Computed values

AlW2N in P63/mmc
functional: DFT-PBEsol
average volume per atom: 12.6 Å3/atom

VTa3O10 in Pm, under 2.5 GPa
functional: DFT-PBEsol
maximum first-shell bond length around vanadium: 2.031 Å
ΔV/V: -1.234 %